{"compound": "α-cristobalite SiO2(101) slab with single (Q3) silanols at a coverage of 4.9 nm⁻²", "system": "C atom (in C8H19HfN2O2; bonded to 2 O and C) of the adsorbed product of the step O-Hf(NEtMe)3* + AcOH → O-Hf(NEtMe)2(OAc)* + HNEtMe (earlier: Hf(NEtMe)4 binds at O-H and loses NEtMe as HNEtMe), coverage 0.61 per nm²", "method": "r2SCAN on r2SCAN+rVV10 geometries", "remark": "the product may have lower forms", "net Bader charge of the carbon atom in the ground state [e]": 1.60}